Computed values

- C6H6BrN (P2_1/m, #11), at 6 GPa: rVV10 frequency of the lowest Γ-point optical mode (negative values denote imaginary frequencies) 41.92 cm^-1
- SiO2 (Ia-3d, #230), -1.5% biaxial strain parallel to (111): r²SCAN frequency of the lowest Γ-point optical mode (negative values denote imaginary frequencies) -31.63 cm^-1
- Nb2CSe2 (R-3m, #166), initial space group R-3m: optB88-vdW frequency of the lowest Γ-point optical mode (negative values denote imaginary frequencies) 105.2 cm^-1
- C7H6N4Te (P-1, #2): r²SCAN+D4 frequency of the lowest Γ-point optical mode (negative values denote imaginary frequencies) 20.56 cm^-1, direction-averaged optical dielectric constant 3.399, long-wavelength index of refraction (isotropic average) 1.844
- ordered GeSe0.8Te0.2 (Immm, #71): PET-OMat-S (machine-learned potential) frequency of the lowest Γ-point optical mode (negative values denote imaginary frequencies) -107.5 cm^-1
- BaMoSe3 (Pm-3m, #221): PET-MAD-S 1.6 (machine-learned potential) frequency of the lowest Γ-point optical mode (negative values denote imaginary frequencies) 41.96 cm^-1
- TaRuGe (P-6m2, #187): WC frequency of the lowest Γ-point optical mode (negative values denote imaginary frequencies) 114.4 cm^-1
- AuCuGaAl (F-43m, #216): GGA-PBEsol frequency of the lowest Γ-point optical mode (negative values denote imaginary frequencies) 74.92 cm^-1
- Ca4PdCuZn2 (P-6m2, #187): r²SCAN+D3(BJ) frequency of the lowest Γ-point optical mode (negative values denote imaginary frequencies) 28.37 cm^-1
- CsNaZnS2 (C2/c, #15): GGA-PBEsol frequency of the lowest Γ-point optical mode (negative values denote imaginary frequencies) 29.81 cm^-1
- Zn3Hg3Se5Te (P3m1, #156): Stillinger-Weber (force field) frequency of the lowest Γ-point optical mode (negative values denote imaginary frequencies) 23.39 cm^-1
- ordered VSnS3.5Se0.5 (P3m1, #156): rVV10 frequency of the lowest Γ-point optical mode (negative values denote imaginary frequencies) -159.3 cm^-1
- Pb4CdSe5 (I4/mmm, #139): GFN1-xTB (tight binding) frequency of the lowest Γ-point optical mode (negative values denote imaginary frequencies) 21.95 cm^-1
- SrP2PtO6 (R-3m): GGA-PBEsol frequency of the lowest Γ-point optical mode (negative values denote imaginary frequencies) 24.47 cm^-1, spectral reflectance at 589 nm 16.29 %, index of refraction at 589 nm 2.318, 589 nm extinction coefficient 0.258, index of refraction at 193 nm 1.945, 193 nm extinction coefficient 0.886
- LaAlBi2 (P6/mmm): MACE-MPA-0 (machine-learned potential) frequency of the lowest Γ-point optical mode (negative values denote imaginary frequencies) -28.48 cm^-1
- Ag3AsSSe3 (Cm, #8): PET-OMat-S (machine-learned potential) frequency of the lowest Γ-point optical mode (negative values denote imaginary frequencies) 28.88 cm^-1